At the DFT (r2SCAN) level, Ge1 Sn1 Zr1 in Cmcm, #63 shows a calculated density of 6.94 g cm⁻³, a formation energy with respect to competing phases of 93 meV per atom, an E_coh per atom of 4.77 eV per atom and a N(EF) of 0.41 per eV per atom.

At the r2SCAN+U level, Mo3 O5 in C2/c, #15 shows a calculated bandgap energy of 0.68 eV.

According to DFT (r2SCAN), Zr4Co2In4Sn in P2/m has a calculated density of 7.88 g cm⁻³, a formation energy with respect to competing phases of 22 meV per atom, an E_coh per atom of 4.51 eV per atom and a N(EF) of 0.28 per eV per atom.

At the DFT (r2SCAN) level, Cu3 O5 Zn2 in C2, #5 shows a FM stabilisation energy against the most favourable competing order of -51 meV per magnetic atom.

At the DFT (r2SCAN) level, Ga1 Ir1 Sc1 Zn1 in F4̄3m, #216 shows a modulus of rigidity of 43.4 GPa and a Young's modulus E of 119 GPa.

According to DFT (r2SCAN), Zr2VAl3 in P63/mmc has a formation energy with respect to competing phases of 23 meV per atom and a N(EF) of 0.21 per eV per atom.

At the r2SCAN+rVV10 level, Bi1 Cu2 Pd1 in Fm3̄m, #225 shows a formation energy per atom of 0.08 eV per atom.

At the DFT (r2SCAN) level, Co2Ni3In in Cm (remark: the magnetic order is undecided) shows a max. atomic moment of 2.10 μ_B, a magnetization of 0.81 T, a Fermi-level spin polarization magnitude of 45 % and a FM stabilisation energy against the most favourable competing order of 0.0 meV per magnetic atom.

According to DFT (r2SCAN), As1 La5 Ni2 in Pna2₁, #33 has a net spin moment of 0.00 μB/atom.

According to DFT (r2SCAN), a (110)-oriented surface of N3 P1 Si1 in Cc, #9 (remark: may be polar) has a surface energy per unit area of 1.85 J/m².

At the DFT (r2SCAN) level, In3 O5 in P1, #1 (remark: the magnetic order is undecided) shows a max. atomic moment of 0.32 μ_B, a magnetization of 0.02 T and a FM stabilisation energy against the most favourable competing order of 0.0 meV per magnetic atom.

At the r2SCAN+U level, Cu1 O3 Sm1 in Pnma, #62 (remark: 4f levels left out) shows a calculated Eg^dir of 0.47 eV.

At the r2SCAN+U level, BeMnCrO4 in P21/c shows a max. atomic moment of 3.39 μ_B, a magnetization of 0.72 T and a FM stabilisation energy against the most favourable competing order of -18 meV per magnetic atom.

At the GW (G₀W₀@HSE06) level, Br2 F2 Na1 Tl1 in R3̄m, #166 shows a calculated bandgap energy of 3.51 eV.

In experiments on BiOF (P4/nmm), the density is 9.21 g/cm³ (zavaritskite, from X-ray cell). According to DFT (r2SCAN), zavaritskite (BiOF) in P4/nmm has a calculated density of 9.31 g cm⁻³, a formation energy with respect to competing phases of -23 meV per atom and an E_coh per atom of 3.94 eV per atom.

According to r2SCAN+U+rVV10, O2 Pb1 Ti1 in P2/m, #10 has a volume per atom of 15.4 Å³ per atom.

According to r2SCAN+U, O5 Ti1 Zn4 in Cmc2₁, #36 has a volume per atom of 11.6 Å³ per atom.

According to r2SCAN+rVV10, Al1 Bi1 Mn1 Sc2 in P6̄m2, #187 has a calculated density of 5.68 g cm⁻³, a formation energy with respect to competing phases of 151 meV per atom, an E_coh per atom of 4.08 eV per atom and a N(EF) of 0.40 per eV per atom.

At the r2SCAN+rVV10 level, Cd4 Na5 O10 Re1 in C2/m, #12 shows a calculated bandgap energy of 1.48 eV.

According to DFT (r2SCAN), Ga2 S8 V5 in P1, #1 has an incompressibility of 70 GPa.

At the hybrid DFT (HSE06) level, Al1 Cs1 F6 Mg1 in Imma, #74 shows a calculated bandgap energy of 9.34 eV.

According to DFT (r2SCAN), Sm4EuNi3C in Pmmn has a formation energy per atom of -0.26 eV per atom.

According to r2SCAN+rVV10, In2 S5 Si1 in P6₃/mmc, #194 has a calculated bandgap energy of 0.52 eV.

At the r2SCAN+rVV10 level, Ga1 S2 in C222, #21 shows a volume per atom of 23.4 Å³ per atom.

At the DFT (r2SCAN) level, Ba2 Be1 P2 in Ibam, #72 shows a net spin moment of 0.00 μB/atom.

Experiment gives P2O5 (amorphous) an optical gap of 8.6 eV (UV absorption edge). According to hybrid DFT (HSE06), P2O5 in Pmn21 has a calculated bandgap energy of 7.13 eV.

At the DFT (r2SCAN) level, Ru27 Si26 Ta1 in Pm3̄m, #221 shows an occupied Ru d-band center of -3.84 eV.

According to DFT (r2SCAN), the (11-1) surface of AgGaS2 in P2/m (remark: perhaps lowered by a distortion) has a surface energy per unit area of 0.32 J/m².

At the r2SCAN+U level, Cu1 Nd1 O3 in Pnma, #62 shows a volume per atom of 12.3 Å³ per atom.

According to DFT (r2SCAN), B1 N3 Zn3 in P6₃/mmc, #194 has a net spin moment of 0.00 μB/atom.

At the r2SCAN+U level, O6 Ru2 V1 in P2₁/c, #14 shows a calculated bandgap energy of 0.00 eV.

According to r2SCAN+U+rVV10, Co1 F6 Sb1 in P2₁, #4 has a calculated density of 4.50 g cm⁻³ and a formation energy with respect to competing phases of 32 meV per atom.